formula & space group & case & method & lattice thermal conductivity along the most conductive direction at 1200 K (BTE, r2SCAN) [W/(m K)] & isotropic average of the lattice thermal conductivity tensor at 1200 K without isotopic disorder (phonon Boltzmann equation, r2SCAN meta-GGA) [W/(m K)] & proportion of heat-carrying phonon scattering due to four-phonon interactions in an r2SCAN BTE calculation at 1200 K [%] & mean free path above which phonons carry half of the heat at 1200 K (Boltzmann transport, r²SCAN) [nm] & lattice thermal conductivity along the a axis at 1200 K from the Boltzmann transport equation with r2SCAN [W/(m K)] & BTE-calculated b-direction phonon thermal conductivity κ_ph at 1200 K in r2SCAN [W/(m K)] \\
\hline
C5N4 & I-4 & temperature: 1200 & DFT (r2SCAN) & 56.03 & 56.16 & 7.0 & 23.2 & 55.89 & 55.89 \\